Tl₅F₃Br₂ (C2/m)
functional: LDA
theoretical largest gap near E_F: 1.967 eV
theoretical occupied-unoccupied gap: 1.967 eV

Ti-V-Cr-Mo compound TiV₅CrMo (Immm)
functional: HSE06
D(E) averaged from about 0.4 eV below to about 0.4 eV above E_F: 1.115 states/eV per atom
mixing enthalpy with respect to I4/mmm TiV₅Mo₂ and I4/mmm TiV₅Cr₂: 11.98 meV/atom